First-principles data

At the rev-vdW-DF2 level, LuTiB₄ (#71) (remark: doubtful: it includes the strain energy of another functional's geometry) shows a ΔE_mix vs. P6/mmm LuB₂ and P6/mmm TiB₂ of 60.80 meV/atom.